Computed values

trigonal Sb₂NaTe₄ in P3m1 by DFT (LDA) → formation energy per atom -0.10 eV per atom
Mo4HfSiN2 in P-6m2 by vdW-DF3-opt2 → formation energy per atom -0.22 eV per atom
CaCo2Sn2 in I4/mmm by r²SCAN+rVV10 → formation energy per atom -0.11 eV per atom
Ta6S in P-1 by DFT-HSE06 → formation energy per atom -0.38 eV per atom
tetragonal Sc₈Fe₂InGa₅ in I4/mmm by r²SCAN+rVV10 → formation energy per atom -0.49 eV per atom
rhombohedral ZnRhH₆ in R-3 by DFT-r2SCAN (remark: doubtful: it includes the strain energy of another functional's geometry) → formation energy per atom 0.29 eV per atom
monoclinic IrNiAg₃Pt₂ in Cm by DFT-HSE06 (remark: doubtful) → formation energy per atom 0.12 eV per atom
cubic Zr₆PtSn in Pm-3 by DFT-r2SCAN → formation energy per atom -0.52 eV per atom
tetragonal LiNaAl₂Se₄ in I-42m by DFT (LDA) (remark: doubtful: it includes the strain energy of another functional's geometry) → formation energy per atom -0.99 eV per atom
tetragonal Mn₂Ir₄TlAl in P4/mmm by rVV10 (remark: not the ground state) → formation energy per atom -0.14 eV per atom
tetragonal PtNi₂Ga in I-4m2 by DFT (LDA) (remark: doubtful: it includes the strain energy of another functional's geometry) → formation energy per atom -0.37 eV per atom
tetragonal CoZn₃ in I4/mmm by RPA@PBEsol (remark: doubtful: it includes the strain energy of another functional's geometry) → formation energy per atom -0.01 eV per atom
trigonal CuPd₂In₂ in P-3m1 by DFT-r2SCAN → formation energy per atom -0.37 eV per atom
hexagonal YSiGe in P6₃/mmc by OFR2 (remark: doubtful: it includes the strain energy of another functional's geometry) → formation energy per atom -0.51 eV per atom
orthorhombic Ca₃TiN₃ in Cmcm by DFT-PBEsol → formation energy per atom -1.16 eV per atom
monoclinic SrAuO₂ in C2/m by SCAN (remark: doubtful: it includes the strain energy of another functional's geometry) → formation energy per atom -1.78 eV per atom
monoclinic Y₃ScGeBiS₂ in Pm by MS-PBEl (remark: doubtful: it includes the strain energy of another functional's geometry) → formation energy per atom -1.41 eV per atom
WRh in Amm2 by MACE-MPA-0 (machine-learned potential) → formation energy per atom -0.08 eV per atom
hexagonal UPdZn in P-62m by DFT-PBEsol (remark: not the ground state) → formation energy per atom -0.14 eV per atom
monoclinic Ge₃S₄Te₂ in C2/m by optB88-vdW → formation energy per atom -0.16 eV per atom
orthorhombic Zr₂TaMoGe₂ in Pmc2₁ by vdW-DF-C09 (remark: doubtful: it includes the strain energy of another functional's geometry) → formation energy per atom -0.69 eV per atom
IrGa2O6 in Pnnm by DFT-HSE06 (remark: doubtful: it includes the strain energy of another functional's geometry) → formation energy per atom -1.15 eV per atom
tetragonal IrPd₅Si₃ in I-4m2 by DFT (LDA) → formation energy per atom -0.68 eV per atom
monoclinic Cs₂PdIClBr₂ in Pm by DFT-PBEsol → formation energy per atom -1.33 eV per atom
rhombohedral AgIn₂F₇ in R-3m by SevenNet-0 (machine-learned potential) → formation energy per atom -2.13 eV per atom
tetragonal Ti₃Mo₅ in P4/mmm by PET-MAD-S 1.6 (machine-learned potential) → formation energy per atom -0.15 eV per atom
tetragonal Ir₂NiSn in P4/mmm by DFT (LDA) → formation energy per atom -0.02 eV per atom
trigonal Hf₆GaAs₂ in P3 by DFT-r2SCAN → formation energy per atom -0.76 eV per atom
monoclinic NbVIr₁₀ in C2/m by DFT (LDA) (remark: doubtful: it includes the strain energy of another functional's geometry) → formation energy per atom -0.33 eV per atom
orthorhombic Mn₃Co₄Ni₅ in Pmm2 by DFT-PBEsol → formation energy per atom -0.01 eV per atom
rhombohedral BaNiTe₂O₈ in R-3 by MS0 → formation energy per atom -1.43 eV per atom
AuSb in P21/m by DFT-r2SCAN (remark: doubtful: it includes the strain energy of another functional's geometry) → formation energy per atom 0.02 eV per atom